TASK gives interstitial H near the SiO₂/4H-SiC interfaces on both polar faces (4.1 Å into the amorphous SiO2 from interface 2, the C face, (000-1), of 4H-SiC against SiO2, bonded to 1 O at charge +1, bonded to 1 Si at charge -1) (remark: one site in one model; a metastable level in HSE06; the same calculation in HSE06 missed its lab check) a transition level above valence band of 4H-SiC (0/-1) of 1.87 eV.